DFT (PBE) predicts that monoclinic Rb2SrPbBr6 [P2_1/c] (-1.2% [100] uniaxial strain) has a cell volume per atom of 39.7 Å3/atom. rev-vdW-DF2 gives L11 NiCu [R-3m] (under an applied pressure of 6 GPa) a N(EF) of 0.736 states/eV per atom and an average band velocity magnitude at EF of 4.058 10⁵ m/s. HSE06 hybrid DFT predicts that MgCd2ZnSe4 [R3m] has a calculated Eg (direct) of 1.962 eV. PBE+D3(BJ) gives cubic HgZn2Sn [F-43m] (under an applied pressure of 3 GPa) (remark: doubtful) a density of electronic states g(E) within roughly 0.2 eV on either side of the Fermi level of 0.356 states/eV per atom. DFT (PBEsol) predicts that orthorhombic ordered Ga0.5Al0.5N [Pmc2_1] (remark: without LO-TO splitting) has a highest Γ-point phonon frequency of 711 cm^-1. When SiC (α, P63mc) is measured, the band gap is 3.02 eV (indirect). GFN1-xTB (tight binding) predicts that SiC [P63/mmc] has a calculated E_gap of 1.67 eV. MACE-MPA-0 (machine-learned potential) predicts that orthorhombic La3Ge2N3O4 [Immm] has a lowest ω_opt(Γ) (< 0 if imaginary) of 50.77 cm^-1. In the lab, AlSb (F-43m) shows a band gap of 1.6 eV (zincblende, 0 K). HSE06+D3(BJ)-ATM+SOC gives cubic AlSb a calculated E_gap of 1.58 eV.